## ScNbB4 (P6/mmm)
r²SCAN results
elastic stiffness coefficient c33: 434.7 GPa
elastic stiffness coefficient c44: 247.2 GPa
Poisson's ratio (Hill): 0.122
longitudinal wave velocity of the polycrystalline aggregate: 10.41 km s⁻¹
polycrystalline shear wave velocity: 6.830 km s⁻¹
θD from the mean sound velocity: 1051 K

## TiSeTe (P3m1)
DFT-LDA results
elastic stiffness coefficient c33: 66.92 GPa
elastic stiffness coefficient c44: 22.63 GPa